Computed values

Task: estimate the r2SCAN meta-GGA result for InAl2Sb3 (space group Imm2).
Answer: lattice constant a 4.457 Å, lattice constant b 13.36 Å, lattice constant c 6.303 Å, density 4.726 g/cm³, mean distance to the nearest neighbour 2.697 Å and shortest distance between two atoms 2.672 Å

Task: estimate the PBEsol+D3(BJ) result for the AlGaPSb(11-20) surface (space group P3m1) (thickness t = 8.2 Å) (remark: doubtful: it includes the strain energy of another functional's geometry).
Answer: surface energy 0.74 J/m²

Q: What does revPBE give for the wurtzite gallium antimonide(11-20) surface (thickness t = 8.8 Å)?
A: The ionization energy is 4.70 eV.
In the lab, GaSb (F-43m) shows an ionisation energy of 4.8 eV (photoemission threshold).

Task: estimate the SCAN result for a F substitutional on C (site 1 of 2) in ditungsten carbide (space group P-31m) (1 out of 9) (remark: doubtful: it includes the strain energy of another functional's geometry).
Answer: substitution energy 2.75 eV

Q: What does HSE06 hybrid DFT give for the BiLiI4(110) surface (space group Imma) (thickness t = 9.4 Å)?
A: The ionization energy is 6.94 eV.

Q: What does r2SCAN+rVV10 give for an atomically thin sheet of vanadium(III) oxybromide (space group Pmmn) (1L) (remark: doubtful: it includes the strain energy of another functional's geometry)?
A: The formation energy is -2.07 eV per atom.

Task: estimate the r2SCAN+rVV10 result for BiAsSb2Se3Te3 (space group Pm) (remark: doubtful: it includes the strain energy of another functional's geometry).
Answer: energy of mixing from Bi2Sb2Se3Te3 and As2Sb2Se3Te3 in the Cm structure 3.040 meV/atom

Task: estimate the r2SCAN meta-GGA result for the InScN2(11-20) surface (space group P3m1) (thickness t = 3.6 Å).
Answer: surface energy 1.48 J/m²

Task: estimate the r2SCAN meta-GGA result for the MoHfN2(11-20) surface (space group P-6m2) (thickness t = 3.6 Å).
Answer: density of states within about 0.2 eV of the Fermi level 0.567 states/eV per atom

Task: estimate the GGA-PBEsol result for the Co2GeSi(001) surface (space group P21) (thickness t = 9.0 Å).
Answer: mean distance to the nearest neighbour 2.274 Å, distance between the film's outermost nuclei 8.272 Å and shortest distance between two atoms 2.200 Å

Task: estimate the PET-MAD-S 1.6 (machine-learned potential) result for NbAl12 (space group Im-3).
Answer: volume 17.1 Å³ per atom

Q: What does PW91 give for the (110) surface of HfPtSi (space group F-43m) (6.5 Å film) (remark: doubtful: it includes the strain energy of another functional's geometry)?
A: The surface energy is 2.19 J/m².

Q: What does r2SCAN meta-GGA give for MgMnMo2N4 (space group P-3m1)?
A: The magnetic moment is 0.39 μB per atom.

Q: What does PET-MAD-S 1.6+D3(BJ) (machine-learned potential) give for TiZrSr2O6 (space group Fm-3m) (remark: doubtful: the cell and its end members may not have kept one structure)?
A: The energy of mixing from SrTiO3 and SrZrO3 in the Pm-3m structure is 1.192 meV/atom.

Q: What does GGA-PBE give for the baddeleyite-type hafnium oxide(010) surface (thickness t = 5.2 Å)?
A: The electron affinity is 2.00 eV.
Experiment gives HfO2 (phase not stated) an electron affinity of 2.7 eV.

Q: What does PET-OMAD-S (machine-learned potential) give for SnZrO4 (space group P21/c)?
A: The shear modulus (Hill average) is 91.78 GPa, the Young's modulus (Hill average) is 241.7 GPa, the Poisson's ratio (Hill average) is 0.317, the longitudinal speed of sound in a polycrystal is 7.162 km/s, the transverse speed of sound in a polycrystal is 3.710 km/s and the elastic Debye temperature is 549.8 K.